Within DFT (PBEsol), vanadium-site zirconium in ferric vanadate (FeVO₄) (#119) (1 in 4) is found to have a substitution energy E_sub of -0.13 eV.
Si substituting for P (site 1 of 2) in BaCoP2O7 (P-1) (1 in 12) was studied in r2SCAN meta-GGA (remark: doubtful), where its substitution energy E_sub equals 0.05 eV.
Au substituting for B in AgBC4N4 (P-43m) (1 in 4) was studied in AM05 (remark: doubtful: it includes the strain energy of another functional's geometry), where its substitution energy E_sub equals 3.42 eV.
Carbon-site oxygen in β-Mn-type Mo₃Al₂C (1 in 4) was studied in r²SCAN+D3(BJ), where its substitution energy E_sub equals -1.51 eV.
Within optB88-vdW, Hf substituting for Al in ScAlO3 perovskite (Pnma) (1 in 8) (remark: doubtful: it includes the strain energy of another functional's geometry) is found to have a substitution energy E_sub of 1.71 eV.
Tellurium-site bismuth (site 1 of 2) in titanium ditelluride (TiTe₂) (#186) (1 in 16) was studied in r²SCAN+D3(BJ)-ATM, where its substitution energy E_sub equals 1.40 eV.
Within DFT (PBEsol), Ba substituting for Ce in CeMnNi4 (F-43m) (1 in 4) is found to have a substitution energy E_sub of 2.96 eV.
Within r2SCAN meta-GGA, sulfur-site magnesium (site 1 of 3) in Cu₂C₃S₃ (#2) (1 in 12) is found to have a substitution energy E_sub of 0.84 eV.
Cobalt-site copper in rubidium cobalt trichloride (RbCoCl₃) (#194) (1 in 6) was studied in HSE06 hybrid DFT (remark: doubtful: it includes the strain energy of another functional's geometry), where its substitution energy E_sub equals 1.79 eV.
Oxygen-site sulfur in α-lead dioxide (#60) (1 in 16) was studied in r2SCAN meta-GGA, where its substitution energy E_sub equals 2.48 eV.
Within BEEF-vdW, germanium-site zinc in VMo₄GeSi₂ (#15) (1 in 4) (remark: doubtful: it includes the strain energy of another functional's geometry) is found to have a substitution energy E_sub of 0.04 eV.
As substituting for Sb in Pd6SiSb2 (P31m) (1 in 12) was studied in r²SCAN+rVV10, where its substitution energy E_sub equals 0.14 eV.
Hf substituting for Sc (site 3 of 4) in Sc5Ga3 (C2/m) (1 in 20) was studied in SCAN+rVV10 (remark: doubtful: it includes the strain energy of another functional's geometry), where its substitution energy E_sub equals 0.37 eV.
Within DFT (PBEsol), zinc-site lithium (site 1 of 4) in Zn₆SeTe₅ (#25) (1 in 12) is found to have a substitution energy E_sub of -0.15 eV.
Within DFT (PBEsol), aluminum-site tin (site 2 of 4) in BaCa₃Al₈ (#8) (1 in 24) is found to have a substitution energy E_sub of -0.35 eV.
Manganese-site lead (4-fold site) in YMn₇O₁₂ (#204) (1 in 14) was studied in r2SCAN meta-GGA (remark: not the ground state; doubtful: it includes the strain energy of another functional's geometry), where its substitution energy E_sub equals 2.88 eV.